{"compound": "amorphous mixed oxide of indium, gallium and zinc in the atomic proportions 10:1:1", "system": "O atom (of a hydroxyl; neighbours In at 2.10 Å (which has 6 O), In at 2.20 Å (6 O), In at 2.27 Å (6 O); H at 1.037 Å; 1.04 Å from the defect) at interstitial H (charge +1; as a hydroxyl; nearest metals In at 2.5 Å, In at 2.6 Å, In at 2.8 Å, In at 2.9 Å and In at 2.9 Å), broadened by 1 eV, energy scale aligned to the experimental peak of ZnO", "method": "r2SCAN with half a core hole", "remark": "such values missed their lab check; a learned potential made the glass; the structure isn't a minimum in HSE06; includes a lasting rearrangement of the glass", "O K-edge absorption onset at a cross section of 0.25 Mb [eV]": 532.93, "centroid energy of the O K-edge absorption spectrum between 528 and 548 eV [eV]": 540.35, "photon energy of the 1st of 2 absorption maxima at the oxygen K edge [eV]": 534.2, "photon energy of O K-edge absorption peak 2 of 2 [eV]": 542.0}
{"compound": "InGaZnO4 with an amorphous structure", "system": "mean spectrum of 8 random O atoms, defect-free, melt-quenched sample 3, broadened by 1 eV, energy scale aligned to the experimental peak of ZnO", "method": "r2SCAN with a full core hole", "remark": "such values missed their lab check; a learned potential made the glass", "O K-edge absorption onset at a cross section of 0.25 Mb [eV]": 532.09, "centroid energy of the O K-edge absorption spectrum between 528 and 548 eV [eV]": 538.57, "photon energy of the 1st of 2 absorption maxima at the oxygen K edge [eV]": 534.5, "photon energy of O K-edge absorption peak 2 of 2 [eV]": 537.9}
{"compound": "amorphous In-Zn oxide (In:Zn = 1:1)", "system": "O atom (neighbours Zn at 2.01 Å (which has 4 O), In at 2.07 Å (4 O), In at 2.20 Å (6 O); 2.69 Å from the defect) at an O vacancy (charge +2; the missing O was bonded to 2 In and 2 Zn; nearest metals Zn at 2.1 Å, In at 2.3 Å, In at 2.5 Å, Zn at 3.0 Å and Zn at 3.1 Å), 1 eV broadening, energy scale calibrated to ZnO's measured peak", "method": "r2SCAN with a full core hole", "remark": "such values missed their lab check; a learned potential made the glass", "O K-edge absorption onset at a cross section of 0.25 Mb [eV]": 531.13, "centroid energy of the O K-edge absorption spectrum between 528 and 548 eV [eV]": 538.06, "photon energy of the 1st of 4 absorption maxima at the oxygen K edge [eV]": 533.0, "photon energy of O K-edge absorption peak 2 of 4 [eV]": 536.6, "O K-edge XAS peak energy E_peak (3rd of 4) [eV]": 537.9, "O K-edge NEXAFS peak position (4th of 4) [eV]": 543.1}
{"compound": "amorphous In-Ga-O with In:Ga = 1:1", "system": "O atom (of a hydroxyl; neighbours Ga at 1.94 Å (which has 5 O), In at 2.18 Å (6 O), In at 2.54 Å (6 O); H at 1.022 Å; 1.02 Å from the defect) at interstitial H (charge +1; as a hydroxyl; nearest metals Ga at 2.4 Å, Ga at 2.5 Å, In at 2.5 Å, In at 2.6 Å and Ga at 3.1 Å), broadened by 1 eV, energy scale aligned to the experimental peak of ZnO", "method": "r2SCAN with half a core hole", "remark": "such values missed their lab check; a learned potential made the glass", "O K-edge absorption onset at a cross section of 0.25 Mb [eV]": 533.54, "centroid energy of the O K-edge absorption spectrum between 528 and 548 eV [eV]": 540.40, "photon energy of the 1st of 2 absorption maxima at the oxygen K edge [eV]": 535.5, "photon energy of O K-edge absorption peak 2 of 2 [eV]": 541.1}
{"compound": "amorphous In-Ga oxide (In:Ga = 3:1)", "system": "O atom (of a hydroxyl; neighbours In at 2.18 Å (which has 6 O), In at 2.21 Å (5 O), In at 2.24 Å (6 O); H at 0.988 Å; 0.99 Å from the defect) at interstitial H (charge +1; as a hydroxyl; nearest metals In at 2.5 Å, In at 2.6 Å, In at 2.8 Å, In at 2.9 Å and In at 2.9 Å), 1 eV broadening, energy scale calibrated to ZnO's measured peak", "method": "r2SCAN with half a core hole", "remark": "such values missed their lab check; a learned potential made the glass", "O K-edge absorption onset at a cross section of 0.25 Mb [eV]": 533.46, "centroid energy of the O K-edge absorption spectrum between 528 and 548 eV [eV]": 540.01, "photon energy of the 1st of 2 absorption maxima at the oxygen K edge [eV]": 535.4, "photon energy of O K-edge absorption peak 2 of 2 [eV]": 540.4}
{"compound": "Ga2O3 with an amorphous structure", "system": "O atom (neighbours Ga at 1.85 Å (which has 4 O), Ga at 1.94 Å (4 O), Ga at 1.99 Å (5 O)), defect-free, melt-quenched sample 3, broadened by 1 eV, energy scale aligned to the experimental peak of ZnO", "method": "r2SCAN with half a core hole", "remark": "such values missed their lab check; a learned potential made the glass", "O K-edge absorption onset at a cross section of 0.25 Mb [eV]": 532.96, "centroid energy of the O K-edge absorption spectrum between 528 and 548 eV [eV]": 539.12, "photon energy of the 1st of 3 absorption maxima at the oxygen K edge [eV]": 535.1, "photon energy of O K-edge absorption peak 2 of 3 [eV]": 537.6, "O K-edge XAS peak energy E_peak (3rd of 3) [eV]": 540.1}
{"compound": "amorphous In-Ga-Zn oxide (In:Ga:Zn = 2:2:1)", "system": "O atom (neighbours Zn at 1.94 Å (which has 4 O), Ga at 1.98 Å (5 O), Ga at 2.00 Å (5 O), In at 2.36 Å (6 O)), defect-free, quenched sample 4, 1 eV broadening, energy scale calibrated to ZnO's measured peak", "method": "r2SCAN with half a core hole", "remark": "such values missed their lab check; a learned potential made the glass", "O K-edge absorption onset at a cross section of 0.25 Mb [eV]": 532.89, "centroid energy of the O K-edge absorption spectrum between 528 and 548 eV [eV]": 538.77, "photon energy of the 1st of 2 absorption maxima at the oxygen K edge [eV]": 535.3, "photon energy of O K-edge absorption peak 2 of 2 [eV]": 536.6}
{"compound": "amorphous In-Zn-O with In:Zn = 1:3", "system": "O atom (neighbours Zn at 1.92 Å (which has 4 O), Zn at 2.04 Å (4 O), Zn at 2.06 Å (5 O), In at 2.20 Å (5 O)), defect-free, melt-quenched sample 3, broadened by 1 eV, energy scale aligned to the experimental peak of ZnO", "method": "r2SCAN with a full core hole", "remark": "such values missed their lab check; a learned potential made the glass", "O K-edge absorption onset at a cross section of 0.25 Mb [eV]": 531.79, "centroid energy of the O K-edge absorption spectrum between 528 and 548 eV [eV]": 538.73, "photon energy of the 1st of 3 absorption maxima at the oxygen K edge [eV]": 534.2, "photon energy of O K-edge absorption peak 2 of 3 [eV]": 541.1, "O K-edge XAS peak energy E_peak (3rd of 3) [eV]": 545.3}
{"compound": "amorphous mixed oxide of indium, gallium and zinc in the atomic proportions 2:1:2", "system": "O atom (neighbours Ga at 1.86 Å (which has 4 O), Ga at 1.92 Å (5 O), Zn at 1.97 Å (4 O)), defect-free, melt-quenched sample 1, broadened by 1 eV, energy scale aligned to the experimental peak of ZnO", "method": "r2SCAN with half a core hole", "remark": "such values missed their lab check; a learned potential made the glass", "O K-edge absorption onset at a cross section of 0.25 Mb [eV]": 532.66, "centroid energy of the O K-edge absorption spectrum between 528 and 548 eV [eV]": 539.03, "X-ray energy at which the O K-edge absorption has its only peak [eV]": 536.4}
{"compound": "amorphous mixed oxide of indium, gallium and zinc in the atomic proportions 3:1:2", "system": "O atom (neighbours Zn at 1.98 Å (which has 4 O), In at 2.14 Å (6 O), In at 2.23 Å (6 O), In at 2.24 Å (6 O)), defect-free, melt-quenched sample 2, broadened by 1 eV, energy scale aligned to the experimental peak of ZnO", "method": "r2SCAN with a full core hole", "remark": "such values missed their lab check; a learned potential made the glass", "O K-edge absorption onset at a cross section of 0.25 Mb [eV]": 531.75, "centroid energy of the O K-edge absorption spectrum between 528 and 548 eV [eV]": 538.37, "photon energy of the 1st of 4 absorption maxima at the oxygen K edge [eV]": 533.3, "photon energy of O K-edge absorption peak 2 of 4 [eV]": 536.7, "O K-edge XAS peak energy E_peak (3rd of 4) [eV]": 540.1, "O K-edge NEXAFS peak position (4th of 4) [eV]": 546.9}
{"compound": "In2O3 with an amorphous structure", "system": "O atom (neighbours In at 2.04 Å (which has 5 O), In at 2.12 Å (6 O), In at 2.13 Å (5 O); 2.6 Å from the defect) at an O vacancy (charge +2; the missing O was bonded to 4 In; nearest metals In at 2.3 Å, In at 2.5 Å, In at 2.5 Å, In at 2.6 Å and In at 3.1 Å), broadened by 1 eV, energy scale aligned to the experimental peak of ZnO", "method": "r2SCAN with half a core hole", "remark": "such values missed their lab check; a learned potential made the glass", "O K-edge absorption onset at a cross section of 0.25 Mb [eV]": 531.10, "centroid energy of the O K-edge absorption spectrum between 528 and 548 eV [eV]": 538.40, "photon energy of the 1st of 4 absorption maxima at the oxygen K edge [eV]": 533.2, "photon energy of O K-edge absorption peak 2 of 4 [eV]": 536.6, "O K-edge XAS peak energy E_peak (3rd of 4) [eV]": 540.2, "O K-edge NEXAFS peak position (4th of 4) [eV]": 544.9}
{"compound": "amorphous mixed oxide of indium, gallium and zinc in the atomic proportions 4:2:3", "system": "O atom (neighbours Zn at 1.89 Å (which has 4 O), Zn at 1.96 Å (4 O), In at 2.05 Å (4 O), In at 2.62 Å (6 O); 1.84 Å from the defect) at an O vacancy (charge +2; the missing O was bonded to 2 In, 1 Ga and 1 Zn; nearest metals Zn at 2.0 Å, In at 2.2 Å, Ga at 2.3 Å, In at 2.6 Å and Zn at 3.1 Å), broadened by 1 eV, energy scale aligned to the experimental peak of ZnO", "method": "r2SCAN with a full core hole", "remark": "such values missed their lab check; a learned potential made the glass", "O K-edge absorption onset at a cross section of 0.25 Mb [eV]": 531.28, "centroid energy of the O K-edge absorption spectrum between 528 and 548 eV [eV]": 538.24, "photon energy of the 1st of 3 absorption maxima at the oxygen K edge [eV]": 534.3, "photon energy of O K-edge absorption peak 2 of 3 [eV]": 536.2, "O K-edge XAS peak energy E_peak (3rd of 3) [eV]": 539.7}
{"compound": "amorphous mixed oxide of indium, gallium and zinc in the atomic proportions 5:1:3", "system": "random O atom, no defects introduced", "method": "r2SCAN with half a core hole", "remark": "such values missed their lab check; a learned potential made the glass", "O K-edge absorption onset averaged over the 3 sites bonded to 2 In and 1 Zn (0.25 Mb threshold, 1 eV broadening, calibrated to the measured ZnO peak) [eV]": 531.03, "O K-edge absorption onset averaged over the 7 sites bonded to 2 In and 2 Zn (0.25 Mb threshold, 1 eV broadening, calibrated to the measured ZnO peak) [eV]": 531.69, "O K-edge XAS leading-edge position at a cross section of 0.25 Mb, averaged across the 4 absorbing atoms each bonded to 3 In, with 1 eV broadening and energies calibrated to the measured ZnO peak [eV]": 531.10, "O K-edge absorption onset averaged over the 5 sites bonded to 3 In and 1 Zn (0.25 Mb threshold, 1 eV broadening, calibrated to the measured ZnO peak) [eV]": 531.50, "center of gravity of the O K-edge absorption from 528 to 548 eV (mean of 32 sites, 1 eV broadening, energy scale calibrated to the measured ZnO peak) [eV]": 538.59, "O K-edge NEXAFS centroid position over 528–548 eV, lowest among 32 sites, after broadening by 1 eV and aligning to the peak measured for ZnO [eV]": 537.92}
{"compound": "amorphous In-Ga-Zn oxide (In:Ga:Zn = 1:3:2)", "system": "O atom (neighbours Ga at 1.81 Å (which has 4 O), In at 2.11 Å (5 O), In at 2.34 Å (5 O); 2.06 Å from the defect) at an O vacancy (charge +2; the missing O was bonded to 1 In, 1 Ga and 1 Zn; nearest metals Zn at 1.7 Å, Ga at 2.0 Å, In at 2.3 Å, Ga at 2.6 Å and Ga at 2.8 Å), 1 eV broadening, energy scale calibrated to ZnO's measured peak", "method": "r2SCAN with a full core hole", "remark": "such values missed their lab check; a learned potential made the glass", "O K-edge absorption onset at a cross section of 0.25 Mb [eV]": 531.47, "centroid energy of the O K-edge absorption spectrum between 528 and 548 eV [eV]": 538.44, "photon energy of the 1st of 3 absorption maxima at the oxygen K edge [eV]": 532.8, "photon energy of O K-edge absorption peak 2 of 3 [eV]": 536.3, "O K-edge XAS peak energy E_peak (3rd of 3) [eV]": 539.0}
{"compound": "amorphous mixed oxide of indium, gallium and zinc in the atomic proportions 1:1:4", "system": "O atom (neighbours In at 2.15 Å (which has 6 O), In at 2.19 Å (6 O), In at 2.36 Å (6 O), Zn at 2.39 Å (5 O)), defect-free, melt-quenched sample 4, broadened by 1 eV, energy scale aligned to the experimental peak of ZnO", "method": "r2SCAN with a full core hole", "remark": "such values missed their lab check; a learned potential made the glass", "O K-edge absorption onset at a cross section of 0.25 Mb [eV]": 531.33, "centroid energy of the O K-edge absorption spectrum between 528 and 548 eV [eV]": 537.55, "X-ray energy at which the O K-edge absorption has its only peak [eV]": 532.9}
{"compound": "amorphous mixed oxide of indium, gallium and zinc in the atomic proportions 2:1:1", "system": "mean spectrum of 8 random O atoms, defect-free, melt-quenched sample 2, broadened by 1 eV, energy scale aligned to the experimental peak of ZnO", "method": "LAK with a full core hole on r2SCAN geometries", "remark": "such values missed their lab check; a learned potential made the glass", "O K-edge absorption onset at a cross section of 0.25 Mb [eV]": 531.73, "centroid energy of the O K-edge absorption spectrum between 528 and 548 eV [eV]": 538.52, "photon energy of the 1st of 2 absorption maxima at the oxygen K edge [eV]": 533.8, "photon energy of O K-edge absorption peak 2 of 2 [eV]": 537.5}
{"compound": "amorphous mixed oxide of indium, gallium and zinc in the atomic proportions 4:1:1", "system": "O atom (of a hydroxyl; neighbours In at 2.12 Å (which has 5 O), In at 2.21 Å (6 O), Zn at 2.36 Å (5 O); H at 0.984 Å; 0.98 Å from the defect) at interstitial H (charge +1; as a hydroxyl; nearest metals Ga at 2.5 Å, In at 2.5 Å, In at 2.5 Å, Zn at 2.7 Å and In at 3.3 Å), broadened by 1 eV, energy scale aligned to the experimental peak of ZnO", "method": "r2SCAN with half a core hole", "remark": "such values missed their lab check; a learned potential made the glass", "O K-edge absorption onset at a cross section of 0.25 Mb [eV]": 533.22, "centroid energy of the O K-edge absorption spectrum between 528 and 548 eV [eV]": 539.94, "photon energy of the 1st of 4 absorption maxima at the oxygen K edge [eV]": 534.9, "photon energy of O K-edge absorption peak 2 of 4 [eV]": 537.8, "O K-edge XAS peak energy E_peak (3rd of 4) [eV]": 539.7, "O K-edge NEXAFS peak position (4th of 4) [eV]": 542.9}
{"compound": "amorphous mixed oxide of indium, gallium and zinc in the atomic proportions 1:2:1", "system": "hydroxyl's O at interstitial H (charge +1)", "method": "r2SCAN with a full core hole", "remark": "such values missed their lab check; a learned potential made the glass; some sites include a lasting rearrangement of the glass", "onset energy E_onset of the O K absorption edge at 0.25 Mb (average of 15 site values, 1 eV broadening, calibrated against the measured ZnO peak) [eV]": 533.70, "minimum O K-edge absorption onset over 15 sites (cross-section threshold 0.25 Mb, 1 eV broadening, calibrated to the measured ZnO peak) [eV]": 533.09, "max E_onset of the O K edge (15 sites, σ_abs = 0.25 Mb, broadening 1 eV, aligned to exp. ZnO peak) [eV]": 534.32, "spread (1 s.d.) of the X-ray absorption onset at the oxygen K edge among 15 sites [eV]": 0.41, "center of gravity of the O K-edge absorption from 528 to 548 eV (mean of 15 sites, 1 eV broadening, energy scale calibrated to the measured ZnO peak) [eV]": 539.48, "O K-edge NEXAFS centroid position over 528–548 eV, lowest among 15 sites, after broadening by 1 eV and aligning to the peak measured for ZnO [eV]": 539.05}
{"compound": "amorphous mixed oxide of indium, gallium and zinc in the atomic proportions 1:3:6", "system": "O atom (neighbours Ga at 1.85 Å (which has 4 O), Ga at 1.85 Å (4 O), Zn at 2.02 Å (3 O); 3.46 Å from the defect) at an O vacancy (charge 0; the missing O was bonded to 1 Ga and 2 Zn; nearest metals Ga at 1.5 Å, Zn at 1.6 Å, Zn at 2.6 Å, Ga at 2.9 Å and Zn at 3.7 Å), broadened by 1 eV, energy scale aligned to the experimental peak of ZnO", "method": "r2SCAN with half a core hole", "remark": "such values missed their lab check; a learned potential made the glass; includes a lasting rearrangement of the glass", "O K-edge absorption onset at a cross section of 0.25 Mb [eV]": 532.32, "centroid energy of the O K-edge absorption spectrum between 528 and 548 eV [eV]": 539.21, "photon energy of the 1st of 3 absorption maxima at the oxygen K edge [eV]": 534.4, "photon energy of O K-edge absorption peak 2 of 3 [eV]": 538.1, "O K-edge XAS peak energy E_peak (3rd of 3) [eV]": 546.7}
{"compound": "amorphous mixed oxide of indium, gallium and zinc in the atomic proportions 1:1:2", "system": "O atom (neighbours Zn at 1.94 Å (which has 4 O), Ga at 1.98 Å (4 O), In at 2.24 Å (5 O), In at 2.32 Å (6 O); 2.32 Å from the defect) at an O vacancy (charge +2; the missing O was bonded to 2 Ga and 1 Zn; nearest metals Ga at 2.1 Å, Zn at 2.4 Å, Zn at 3.1 Å, Ga at 3.2 Å and Zn at 3.5 Å), broadened by 1 eV, energy scale aligned to the experimental peak of ZnO", "method": "r2SCAN with half a core hole", "remark": "such values missed their lab check; a learned potential made the glass", "O K-edge absorption onset at a cross section of 0.25 Mb [eV]": 532.05, "centroid energy of the O K-edge absorption spectrum between 528 and 548 eV [eV]": 538.48, "photon energy of the 1st of 2 absorption maxima at the oxygen K edge [eV]": 533.7, "photon energy of O K-edge absorption peak 2 of 2 [eV]": 539.7}